| crystal | symmetry | case | method | defect formation energy [eV] |
|---|---|---|---|---|
| potassium barium tantalum oxide KBaTa2O6 | Fm-3m | neutral nitrogen in an interstitial position (N_i), 30-atom supercell, elemental reference states | MACE-MPA-0 (machine-learned potential) | 3.27 |